When P at the Σ19 (331) symmetric tilt boundary about the [1-10] axis in fcc Cu (substituting on the most open Cu site, one solute atom per 1.11 nm²) is calculated with r²SCAN (remark: this method missed its lab check), the E_seg relative to a substitutional site in bulk Cu (negative if bound) is -0.41 eV.